r2SCAN+rVV10 predicts that ScAu4 in #87 has a magnetic moment per atom of 0.00 μB per atom.
r2SCAN+rVV10 gives TlCaCl3 in Cmcm a self-trapping energy EST of a hole of 0.50 eV, an ε_STH − ε_VBM of 1.51 eV and an activation energy for hole hopping of 0.19 eV.
DFT-r2SCAN predicts that ErMn2Ge2 in I4/mmm has a volume per atom of 17.8 Å³/atom.
DFT-r2SCAN gives ZrPtAu in #107 a volume per atom of 18.1 Å³/atom.